Computed values

GGA-PBEsol predicts that a Zn_{Cu} center in V₃Cu₂ (space group I4/mmm) (sublattice concentration 1/10) has a substitution energy of -0.10 eV. PET-OMAD-S (machine-learned potential) predicts that Nb₂MoSe₆ (space group C2/m) (remark: doubtful: it includes the strain energy of another functional's geometry) has an energy of formation of -0.77 eV per atom. vdW-DF-cx predicts that an ultrathin sheet of C₂N₂H₅Cl (space group Cmc2₁) (3L) (remark: doubtful) has an electron affinity of 4.07 eV. r²SCAN predicts that a Pd_{Ir} center in IrCoNi₂Al₄ (space group R3̄m) (sublattice concentration 1/4) has a density of states within about 0.4 eV of the Fermi level of 0.363 states/eV per atom, a spin polarisation near the Fermi level of -17.68 % and a largest spin moment on one atom of 1.278 μB.